Simulation summary

Q: What does r²SCAN give for Cd3Zn3SeTe5 (P3m1)?
A: The volume per atom is 30.8 Å3/atom.

Task: estimate the r²SCAN result for CdMgS2 (R3m).
Answer: volume per atom 24.0 Å3/atom

Q: What does GGA-PBEsol give for Zr2N2O (I4/mmm)?
A: The minimum optical phonon frequency ω_min at the Γ point (imaginary modes negative) is 164.4 cm⁻¹, the average high-frequency dielectric constant is 5.914, the average lattice thermal conductivity at 300 K is 23.43 W/m-K, the 300 K lattice thermal conductivity (LTC) transverse to the c axis is 27.54 W/m-K, the lattice thermal conductivity κL along c at 300 K is 15.22 W/m-K and the κl,avg (300 K, no isotope scattering) is 23.78 W/m-K.

Task: estimate the HSE06+D3(BJ) result for Ta2TiSnS8 (P-1).
Answer: formation enthalpy -1.10 eV per atom

Q: What does r²SCAN+D3(BJ) give for CuCNS (P63mc)?
A: The minimum optical phonon frequency ω_min at the Γ point (imaginary modes negative) is 23.58 cm⁻¹, the average high-frequency dielectric constant is 4.669, the directionally averaged long-wavelength refractive index is 2.161 and the signed birefringence (nε − nω) is 0.577.

Q: What does SCAN give for HfZr2SSe5 (Cm) (remark: doubtful)?
A: The me* is 0.54 m_e.

Q: What does r²SCAN give for lanthanum tungsten nitride (LaWN3) (Pmc2_1)?
A: The volume per atom is 13.1 Å3/atom.

Task: estimate the BEEF-vdW result for HfTiP (P-62m).
Answer: calculated band gap Eg 0.00 eV

Task: estimate the Stillinger-Weber (force field) result for ordered ZnS0.5Te0.5 (P3m1) (biaxially strained by +1.2% in the (11-20) plane).
Answer: energy difference ΔE with respect to the unstrained lattice 3.095 meV atom⁻¹ and half-trace of the in-plane stress tensor (compression negative) 1.661 GPa

Q: What does HSE12s give for Sn3S2Se4 (P-3m1) (biaxially strained by +1.5% in the (0001) plane)?
A: The calculated Eg (direct) is 1.825 eV.

Q: What does GGA-PBEsol give for BaCaMg (I4mm) (biaxially strained by -1% in the (110) plane)?
A: The electronic density of states near the Fermi level (within about 0.2 eV) is 1.060 states/eV per atom, the mean magnitude of the group velocity on the Fermi surface is 3.258 10⁵ m/s, the energy difference ΔE with respect to the unstrained lattice is 0.967 meV atom⁻¹ and the half-trace of the in-plane stress tensor (compression negative) is -0.434 GPa.

Q: What does PET-OMat-S (machine-learned potential) give for ordered Ga0.4Al0.6P (I-4m2) (at p = 3 GPa)?
A: The volume per atom is 20.2 Å3/atom.